First-principles data

Q: What does DFT (r2SCAN) give for Al1 Co2 Ge1 (Fm-3m, cubic)?
A: The magnetic moment is 0.34 Bohr magnetons per atom.

Q: What does DFT (r2SCAN) give for Mg5Rh2Pd (Pbam)?
A: The average volume per atom is 16.3 A^3/atom.

Q: What does DFT (r2SCAN) give for copper(II) selenate (P21/m, monoclinic)?
A: The m_h* (12° from c*) is 2.4 m_0, the hole effective mass along the b axis is 3.3 m_0 and the m_h* (12° from a) is 6.5 m_0.

Task: estimate the r2SCAN+rVV10 result for C8H16Cl2S2Se (C2/c, monoclinic).
Answer: main component V_zz of the EFG tensor at Cl 19.1 ×10²¹ V/m², (V_xx − V_yy)/V_zz at the Cl site 0.19, Cl NQCC (absolute value) 37.7 MHz and highest-frequency Cl NQR line 19.0 MHz